First-principles data

[r²SCAN+rVV10] P-421m BaSe3(001) on I4/mmm Ca4As2O(001): interfacial work of separation = 0.860 J/m2, shortest distance across the interface = 2.42 Å, interface dipole barrier = 1.48 eV
[r²SCAN+rVV10 with HSE06 band edges] Pnma SrCO3(101) on Fd-3m C(100): VBO (SrCO₃ relative to C) = -2.49 eV, CBO (SrCO₃ relative to C) = -1.40 eV
[r²SCAN+rVV10 with HSE06 band edges] AgScO₂ (011̄2) [R3̄m]/Y₂SiO₅ (101̄) [C2/c] junction: VBO (AgScO₂ relative to Y₂SiO₅) = 1.51 eV, CBO (AgScO₂ relative to Y₂SiO₅) = -1.53 eV
[r²SCAN+rVV10] MoSi₂N₄/SnS₂ bilayer: E_b = 16.1 meV/Å^2, interlayer spacing = 3.36 Å, interfacial dipole step ΔV = -0.0881 eV
[r²SCAN+rVV10 with HSE06 band edges] InSe (0001) [R3m]/Ag₂O₃ (010) [Fdd2] junction, fit 2: VBO (InSe relative to Ag₂O₃) = 0.618 eV, CBO (InSe relative to Ag₂O₃) = 0.0409 eV
[r²SCAN+rVV10 with HSE06 band edges] monolayer SnS₂ supported on Y (0001) (remark: the sheet didn't stay whole; this method failed a lab check: a barrier's change between two contacts, against spectra): E_c − E_F at the interface = 1.39 eV, E_F − E_v at the interface = 1.08 eV
[r²SCAN+rVV10] ThCl₄ (001) [I4₁/amd] on a CdP₂ (100) [Pna2₁] substrate: interfacial work of separation = 0.340 J/m2, shortest distance across the interface = 2.81 Å, interface dipole barrier = 0.134 eV
[r²SCAN+rVV10 with HSE06 band edges] Li₂Te (111) [Fm3̄m]/MoSe₂ (0001) [P6₃/mmc] junction: VBO (Li₂Te relative to MoSe₂) = 0.892 eV, CBO (Li₂Te relative to MoSe₂) = 2.41 eV
[r²SCAN+rVV10 with HSE06 band edges] P-421m BaSe3(100) on R-3m RbSmO2(0001) (remark: 4f levels left out): VBO (BaSe₃ relative to RbSmO₂) = -0.946 eV, CBO (BaSe₃ relative to RbSmO₂) = -3.97 eV
[r²SCAN with HSE06 band edges] interface between Mo and SiGe (110): E_c − E_F at the interface = 0.719 eV, E_F − E_v at the interface = 0.315 eV
[r²SCAN+rVV10] NbRu (111) [P4/mmm] on a CoAl (110) [Pm3̄m] substrate: interfacial work of separation = 4.61 J/m2, shortest distance across the interface = 2.34 Å, work function difference (NbRu minus CoAl) = -0.566 eV
[r²SCAN+rVV10] NiAl (110) [Pm3̄m] on a Sr₄As₂O (001) [I4/mmm] substrate: shortest distance across the interface = 2.72 Å, interface dipole barrier = 2.41 eV